DFT results

SiH3(NiPr2) adsorption on Si(100)-2×1 with a single H on each atom of every dimer, molecular adsorption, coverage 0.85 nm⁻²
functional: r²SCAN+rVV10
remark: not checked against measurements
adsorption energy (negative if bound): -0.44 eV

bis(N,N'-diisopropylacetamidinato)iron adsorbed on hydroxylated α-Al2O3(0001), with 15.3 bridging OH per nm², molecular adsorption, coverage 0.73 nm⁻²
functional: HSE06-D3//r²SCAN+rVV10
remark: not checked against measurements
adsorption energy (negative if bound): -1.37 eV

Ru(CH2CHCH2)2(cod) adsorbed on Ru(0001), cod: 1,5-cyclooctadiene
functional: rev-vdW-DF2
remark: this method missed its lab check
adsorption energy E_ads (negative = bound): -1.47 eV
formation energy (reference species: Ru(s), CH4(g), H2(g)): 13.13 eV

atomic F adsorbed on Rh(111) precovered with 6.0 N per nm², 1.01 nm² cell
functional: RPBE//rev-vdW-DF2
remark: the same calculation in rev-vdW-DF2 missed its lab check on clean surfaces; the layer has a lower arrangement that the search missed
adsorption energy E_ads (negative = bound): -3.03 eV
ΔE_ads relative to the clean surface (positive = weaker adsorption): 0.19 eV

SiMe2(NMe2)2 adsorbed on amorphous SiO2 with 4.1 OH per nm², coverage 0.69 per nm², intact
functional: rev-vdW-DF2//r²SCAN+rVV10
remark: the same calculation in r2SCAN+rVV10 missed its lab check; one small patch, and a learned potential made the glass; the surface is metastable, as it has a lower form
adsorption energy (negative if bound): -1.23 eV

HCl adspecies on the Si termination of tetragonal MoSi2(112)
functional: r²SCAN+rVV10//rev-vdW-DF2
remark: the same calculation in rev-vdW-DF2 missed its lab check
adsorption energy E_ads (negative = bound): -0.29 eV

chd adsorbed on Al-terminated RuAl(100) precovered with 9.3 Al per nm², 1.07 nm² cell, chd: 1,3-cyclohexadiene
functional: rev-vdW-DF2
remark: this method missed its lab check on clean surfaces
adsorption energy E_ads (negative = bound): -1.44 eV
ΔE_ads relative to the clean surface (positive = weaker adsorption): 0.31 eV

SiMe3Cl adsorbed on hydroxylated monoclinic HfO2(001), with 7.6 bridging OH per nm², molecular adsorption, coverage 0.95 nm⁻²
functional: RPA@PBEsol//r²SCAN+rVV10
remark: not checked against measurements; at best metastable, as a reacted form is lower in r2SCAN+rVV10
adsorption energy (negative if bound): -0.47 eV

SiFI3 surface species on a TaSi2(10-12) slab with silicon termination
functional: rev-vdW-DF2
remark: this method missed its lab check
adsorption energy E_ads (negative = bound): -0.66 eV
formation energy referenced to gas-phase HF, SiH4, HI and H2: -3.82 eV

O2 on the bare p(2×2)-reconstructed Ge(100) surface with buckled dimers, molecular adsorption, coverage 0.78 nm⁻²
functional: RPBE-D3//r²SCAN+rVV10
remark: the same calculation in r2SCAN+rVV10 missed its lab check; at best metastable, as a reacted form is lower in r2SCAN+rVV10
adsorption energy (negative if bound): -1.18 eV

HfBr4/Mo(110), clean surface, molecular adsorption, coverage 0.89 nm⁻²
functional: r²SCAN+rVV10
remark: this method missed its lab check; partly dissociated, with a bond stretched by over 18%
adsorption energy (negative if bound): -4.05 eV

HBr on NH-covered TiN(111) (θ = 1 ML NH, next-layer N sites), molecular adsorption, coverage 1.08 nm⁻²
functional: RPA@PBEsol//r²SCAN+rVV10
remark: not checked against measurements; an idealized termination; at best metastable, as a reacted form is lower in r2SCAN+rVV10
adsorption energy (negative if bound): -0.27 eV

pyridine adsorbed on θ-TaN(0001), with a full layer of NH in the places of the next N, molecular adsorption, coverage 1.12 nm⁻²
functional: rev-vdW-DF2
remark: not checked against measurements; an idealized termination
adsorption energy (negative if bound): -0.42 eV

C2H4 on the Al/Co-terminated (110) surface of CoAl
functional: r²SCAN+rVV10//rev-vdW-DF2
remark: the same calculation in rev-vdW-DF2 missed its lab check; the slab's lower magnetic state isn't used
adsorption energy E_ads (negative = bound): -1.69 eV
energy of formation from CH4(g) and H2(g): 0.93 eV

acetylacetone (enol) adsorbed on Si0.5Ge0.5(100), with OH on each dimer's Si and H on its Ge, on alternate sides of the row, molecular adsorption, coverage 0.82 nm⁻²
functional: r²SCAN+rVV10
remark: not checked against measurements; one random arrangement of the alloy; at best metastable, as a reacted form is lower in r2SCAN+rVV10
adsorption energy (negative if bound): -0.88 eV

AsH3 on 4H-polytype SiC(0001) whose top Si atoms each carry one OH, molecular adsorption, coverage 1.02 nm⁻²
functional: ωB97M-V//r²SCAN+rVV10
remark: not checked against measurements; an idealized termination
adsorption energy (negative if bound): -0.23 eV